La2OS2 (Pnma), (010) surface, 4.1 Å film by DFT (PBEsol) => electron affinity 2.6 eV
MoWS₄, sheet by HSE06+D3(BJ)-ATM => electron affinity 3.9 eV
GeC, sheet by r2SCAN meta-GGA => electron affinity 2.6 eV
MgSn₃O₄, sheet by HSE06 hybrid DFT (remark: doubtful) => electron affinity 2.5 eV
BiInS₃, sheet by DFT (PBEsol) (remark: doubtful) => electron affinity 4.8 eV
monoclinic Ca₂Si₂As₃Br₃(010) surface (Cm, monoclinic), film 6.2 angstroms in thickness by DFT (PBEsol) => electron affinity 4.0 eV
zinc-blende AlP(110) surface, film 5.8 angstroms in thickness by PBEsol+D3 => electron affinity 5.1 eV
rhombohedral MgS₂(112̄0) surface (R3̄m, rhombohedral), film 7.9 angstroms in thickness by r2SCAN meta-GGA => electron affinity 3.9 eV
monoclinic Hf₂ZrS₂Se₄ (Cm, monoclinic), sheet, number of layers: 2 by PBE+D3(BJ) => electron affinity 5.2 eV
Y₂Si₂O₇, (110) film, thickness ≈ 11 Å, Se substituted for the outermost O by DFT (PBE) => electron affinity 2.5 eV
rhombohedral BiAlO₃(112̄0) surface (R3c, rhombohedral), film 5.4 angstroms in thickness by HSE06@PBE => electron affinity 2.4 eV
Ca2NH (P-3m1), (11-20) surface, 7.0 Å film by PBEsol+D3 => electron affinity 1.5 eV
SnSi₃H, sheet, F substituted for the outermost H atoms by DFT (PBEsol) => electron affinity 6.0 eV
rhombohedral B₂NP(112̄0) surface (R3m, rhombohedral), film 8.7 angstroms in thickness by DFT (PBEsol) => electron affinity 4.7 eV
rhombohedral MgZnTe₂(112̄0) surface (R3m, rhombohedral), film 8.8 angstroms in thickness by HSEsol => electron affinity 3.2 eV
ZnHgSSe (P3m1), (11-20) surface, 4.1 Å film by PBE+D3(BJ) => electron affinity 3.9 eV
Sb₄SSe₅, v_{Se}[0] (site 1 of 3) in a sheet, calculated in a cell of 20 atoms by HSE06 hybrid DFT => electron affinity 4.6 eV
orthorhombic HfSnS₄(110) surface (Imma, orthorhombic), film 5.1 angstroms in thickness by DFT (PBEsol) => electron affinity 4.9 eV
rhombohedral Na₂ClBr(112̄0) surface (R3̄m, rhombohedral), film 10.4 angstroms in thickness by HSE03 => electron affinity 2.0 eV
monoclinic Al₂PSb(010) surface (Cm, monoclinic), film 4.1 angstroms in thickness by DFT-LDA => electron affinity 3.8 eV
rhombohedral Cd₂AsPSe₆ (R3, rhombohedral), sheet, number of layers: 2 by rVV10 (remark: doubtful) => electron affinity 5.1 eV
rhombohedral KLuF₄(112̄0) surface (R3̄m, rhombohedral), film 5.9 angstroms in thickness by HSE06 hybrid DFT => electron affinity 1.6 eV
orthorhombic SiGeO₄(010) surface (Cmmm, orthorhombic), film 12.4 angstroms in thickness by HSE06@PBE => electron affinity 5.3 eV
β-RuP₄(001) surface, film 18.6 angstroms in thickness by DFT-LDA => electron affinity 5.0 eV
CuPt-ordered InGaSb2 (R3m), (11-20) surface, 11.2 Å film by DFT (PBEsol) => electron affinity 4.1 eV
trigonal WSSe (P3̄m1, trigonal), sheet, number of layers: 1 by HSE06 hybrid DFT (remark: doubtful) => electron affinity 3.8 eV
rhombohedral In₂S₃(0001) surface (R3̄c, rhombohedral), film 5.9 angstroms in thickness by DFT (PBEsol) => electron affinity 4.6 eV
monoclinic Al₄PAsSb₂(010) surface (Cm, monoclinic), film 8.3 angstroms in thickness by DFT-LDA => electron affinity 4.2 eV
monoclinic SnSSe (Pm, monoclinic), sheet, number of layers: 1 by HSE06@PBE => electron affinity 5.0 eV
testibiopalladite (PdSbTe), (001) facet, film 6.6 angstroms in thickness by optB86b-vdW => electron affinity 4.8 eV
InSbSe2Te, Sn substituting for Sb in a sheet, 14.3% Sn by HSEsol (remark: doubtful: the step to a band edge, which was taken from another method's bands, may not hold here) => electron affinity 5.5 eV
monoclinic TiSnS₄ (P2/m, monoclinic), sheet, number of layers: 1 by r2SCAN meta-GGA => electron affinity 6.4 eV